monoclinic CsRbAg6S4 (cesium rubidium silver sulfide) (space group #12) was studied in DFT-PBEsol, where its orientationally averaged electronic relative permittivity εr,∞ equals 5.049 and its n_avg (long-wavelength limit, mean over directions) equals 2.247.
Within DFT (LDA), a (11-20)-oriented surface of trigonal Pb3Se2Te (space group #164) (8.8 Å slab) is found to have an E_vac − E_CBM of 3.99 eV.
Within DFT-PBEsol, orthorhombic CoNi11Zn4C2 (cobalt nickel zinc carbide) (space group #69) is found to have an E_f of -0.12 eV atom⁻¹.
Within DFT-r2SCAN, the neutral point defect C_i in cubic Sr3LaFe4O12 (strontium lanthanum iron oxide) (space group #229) (supercell of 40 atoms) (remark: doubtful) is found to have a total spin moment ms of the cell of 34.18 Bohr magnetons.